Simulation summary

At the r2SCAN level, trigonal ZrTi3Sb2P2 in P3m1 shows an unscreened plasma frequency of 2.17 eV, a root-mean-square Fermi velocity of 3.22 ×10⁵ m/s, an electrical resistivity times electron MFP of 36.5 ×10⁻¹⁶ Ω m², a lowest plasma frequency ω_p of 1.90 eV, a maximum plasma frequency of 2.30 eV and a best-axis ρλ of 32.0 ×10⁻¹⁶ Ω m².
According to r2SCAN, orthorhombic SrNi5As3 in Cmcm has an unscreened plasma frequency of 2.57 eV, a root-mean-square Fermi velocity of 2.75 ×10⁵ m/s, an electrical resistivity times electron MFP of 22.4 ×10⁻¹⁶ Ω m², a lowest plasma frequency ω_p of 2.09 eV, a maximum plasma frequency of 3.06 eV and a best-axis ρλ of 17.1 ×10⁻¹⁶ Ω m².
According to r2SCAN, tetragonal ScRhIrSn in I-4m2 has an unscreened plasma frequency of 5.06 eV, a root-mean-square Fermi velocity of 8.35 ×10⁵ m/s, an electrical resistivity times electron MFP of 16.1 ×10⁻¹⁶ Ω m², a lowest plasma frequency ω_p of 2.38 eV, a maximum plasma frequency of 8.09 eV and a best-axis ρλ of 6.39 ×10⁻¹⁶ Ω m².
At the r2SCAN level, monoclinic Ta2Se3 in P21/m shows an unscreened plasma frequency of 2.01 eV, a root-mean-square Fermi velocity of 2.89 ×10⁵ m/s, an electrical resistivity times electron MFP of 39.1 ×10⁻¹⁶ Ω m², a lowest plasma frequency ω_p of 1.39 eV, a maximum plasma frequency of 2.74 eV and a best-axis ρλ of 22.8 ×10⁻¹⁶ Ω m².
According to r2SCAN, Fe2Al13 in P-1 has an unscreened plasma frequency of 3.29 eV, a root-mean-square Fermi velocity of 4.09 ×10⁵ m/s, an electrical resistivity times electron MFP of 20.8 ×10⁻¹⁶ Ω m², a lowest plasma frequency ω_p of 2.84 eV, a maximum plasma frequency of 3.69 eV and a best-axis ρλ of 17.0 ×10⁻¹⁶ Ω m².
At the r2SCAN level, Sc6CuIn2 in P-62m shows an unscreened plasma frequency of 3.10 eV, a root-mean-square Fermi velocity of 3.74 ×10⁵ m/s, an electrical resistivity times electron MFP of 20.9 ×10⁻¹⁶ Ω m², a lowest plasma frequency ω_p of 1.40 eV, a maximum plasma frequency of 4.98 eV and a best-axis ρλ of 8.49 ×10⁻¹⁶ Ω m².
According to r2SCAN, Cu2Au3Ga2 in C2/m has an unscreened plasma frequency of 6.73 eV, a root-mean-square Fermi velocity of 9.77 ×10⁵ m/s, an electrical resistivity times electron MFP of 11.4 ×10⁻¹⁶ Ω m², a lowest plasma frequency ω_p of 6.47 eV, a maximum plasma frequency of 7.16 eV and a best-axis ρλ of 10.4 ×10⁻¹⁶ Ω m².
At the r2SCAN level, monoclinic AuZn2Ga in P21/m shows an unscreened plasma frequency of 7.00 eV, a root-mean-square Fermi velocity of 11.3 ×10⁵ m/s, an electrical resistivity times electron MFP of 12.0 ×10⁻¹⁶ Ω m², a lowest plasma frequency ω_p of 6.46 eV, a maximum plasma frequency of 7.60 eV and a best-axis ρλ of 10.4 ×10⁻¹⁶ Ω m².
At the r2SCAN+rVV10 level, monoclinic Y5SbTe5 in C2/m shows an unscreened plasma frequency of 3.33 eV, a root-mean-square Fermi velocity of 6.53 ×10⁵ m/s, an electrical resistivity times electron MFP of 29.9 ×10⁻¹⁶ Ω m², a lowest plasma frequency ω_p of 2.93 eV, a maximum plasma frequency of 3.64 eV and a best-axis ρλ of 26.0 ×10⁻¹⁶ Ω m².
According to r2SCAN, Ba5LaPt4 in C2/m has an unscreened plasma frequency of 2.39 eV, a root-mean-square Fermi velocity of 4.10 ×10⁵ m/s, an electrical resistivity times electron MFP of 37.0 ×10⁻¹⁶ Ω m², a lowest plasma frequency ω_p of 2.23 eV, a maximum plasma frequency of 2.59 eV and a best-axis ρλ of 31.3 ×10⁻¹⁶ Ω m².
At the r2SCAN level, monoclinic Y6GeP2Se3 in C2/m shows an unscreened plasma frequency of 4.01 eV, a root-mean-square Fermi velocity of 7.20 ×10⁵ m/s, an electrical resistivity times electron MFP of 22.8 ×10⁻¹⁶ Ω m², a lowest plasma frequency ω_p of 3.59 eV, a maximum plasma frequency of 4.25 eV and a best-axis ρλ of 20.2 ×10⁻¹⁶ Ω m².
At the r2SCAN level, monoclinic Rh2SnSi in P21/c shows an unscreened plasma frequency of 3.79 eV, a root-mean-square Fermi velocity of 4.72 ×10⁵ m/s, an electrical resistivity times electron MFP of 17.5 ×10⁻¹⁶ Ω m², a lowest plasma frequency ω_p of 2.56 eV, a maximum plasma frequency of 5.13 eV and a best-axis ρλ of 10.5 ×10⁻¹⁶ Ω m².
According to r2SCAN, IrZn3 in I4/mmm has an unscreened plasma frequency of 5.31 eV, a root-mean-square Fermi velocity of 6.83 ×10⁵ m/s, an electrical resistivity times electron MFP of 12.6 ×10⁻¹⁶ Ω m², a lowest plasma frequency ω_p of 4.56 eV, a maximum plasma frequency of 5.65 eV and a best-axis ρλ of 11.0 ×10⁻¹⁶ Ω m².
At the r2SCAN level, tetragonal Ta2Mo in I4/mmm shows an unscreened plasma frequency of 6.70 eV, a root-mean-square Fermi velocity of 5.59 ×10⁵ m/s, an electrical resistivity times electron MFP of 6.93 ×10⁻¹⁶ Ω m², a lowest plasma frequency ω_p of 5.05 eV, a maximum plasma frequency of 7.38 eV and a best-axis ρλ of 5.73 ×10⁻¹⁶ Ω m².
At the r2SCAN level, Nb6IrPt in Pm-3 shows an unscreened plasma frequency of 3.01 eV, a root-mean-square Fermi velocity of 2.49 ×10⁵ m/s and an electrical resistivity times electron MFP of 15.6 ×10⁻¹⁶ Ω m².
According to r2SCAN, tetragonal Fe2Co5SiB2 in P4/mbm has an unscreened plasma frequency of 2.87 eV, a root-mean-square Fermi velocity of 3.39 ×10⁵ m/s, an electrical resistivity times electron MFP of 24.5 ×10⁻¹⁶ Ω m², a lowest plasma frequency ω_p of 2.33 eV, a maximum plasma frequency of 3.72 eV and a best-axis ρλ of 14.8 ×10⁻¹⁶ Ω m².
At the r2SCAN level, trigonal Y2Pt12Si7 in P-3 shows an unscreened plasma frequency of 2.35 eV, a root-mean-square Fermi velocity of 3.91 ×10⁵ m/s, an electrical resistivity times electron MFP of 36.5 ×10⁻¹⁶ Ω m², a lowest plasma frequency ω_p of 1.90 eV, a maximum plasma frequency of 3.06 eV and a best-axis ρλ of 22.3 ×10⁻¹⁶ Ω m².
According to r2SCAN, Ir4Al8B in I41/acd has an unscreened plasma frequency of 1.93 eV, a root-mean-square Fermi velocity of 2.55 ×10⁵ m/s, an electrical resistivity times electron MFP of 36.2 ×10⁻¹⁶ Ω m², a lowest plasma frequency ω_p of 1.22 eV, a maximum plasma frequency of 2.21 eV and a best-axis ρλ of 28.0 ×10⁻¹⁶ Ω m².
According to r2SCAN, orthorhombic Ti6AgBi in Amm2 has an unscreened plasma frequency of 1.44 eV, a root-mean-square Fermi velocity of 1.40 ×10⁵ m/s, an electrical resistivity times electron MFP of 35.6 ×10⁻¹⁶ Ω m², a lowest plasma frequency ω_p of 1.19 eV, a maximum plasma frequency of 1.57 eV and a best-axis ρλ of 29.7 ×10⁻¹⁶ Ω m².
According to r2SCAN, hexagonal Zr3Pd2CuAl3 in P-62m has an unscreened plasma frequency of 2.64 eV, a root-mean-square Fermi velocity of 3.01 ×10⁵ m/s, an electrical resistivity times electron MFP of 22.7 ×10⁻¹⁶ Ω m², a lowest plasma frequency ω_p of 1.86 eV, a maximum plasma frequency of 3.75 eV and a best-axis ρλ of 12.5 ×10⁻¹⁶ Ω m².
According to r2SCAN, SrMgPt2Ge2 in P-3m1 has an unscreened plasma frequency of 5.46 eV, a root-mean-square Fermi velocity of 7.77 ×10⁵ m/s, an electrical resistivity times electron MFP of 13.8 ×10⁻¹⁶ Ω m², a lowest plasma frequency ω_p of 1.97 eV, a maximum plasma frequency of 6.54 eV and a best-axis ρλ of 9.86 ×10⁻¹⁶ Ω m².
At the r2SCAN level, tetragonal LaNi12 in I4/mmm shows an unscreened plasma frequency of 3.46 eV, a root-mean-square Fermi velocity of 2.29 ×10⁵ m/s, an electrical resistivity times electron MFP of 14.4 ×10⁻¹⁶ Ω m², a lowest plasma frequency ω_p of 3.29 eV, a maximum plasma frequency of 3.78 eV and a best-axis ρλ of 12.7 ×10⁻¹⁶ Ω m².
At the r2SCAN level, monoclinic Zr6Co2N in P21/c shows an unscreened plasma frequency of 1.68 eV, a root-mean-square Fermi velocity of 1.65 ×10⁵ m/s, an electrical resistivity times electron MFP of 30.8 ×10⁻¹⁶ Ω m², a lowest plasma frequency ω_p of 1.50 eV, a maximum plasma frequency of 1.82 eV and a best-axis ρλ of 25.7 ×10⁻¹⁶ Ω m².
At the r2SCAN level, Mg6GaAl in Amm2 shows an unscreened plasma frequency of 6.62 eV, a root-mean-square Fermi velocity of 9.32 ×10⁵ m/s, an electrical resistivity times electron MFP of 11.0 ×10⁻¹⁶ Ω m², a lowest plasma frequency ω_p of 6.41 eV, a maximum plasma frequency of 6.77 eV and a best-axis ρλ of 10.7 ×10⁻¹⁶ Ω m².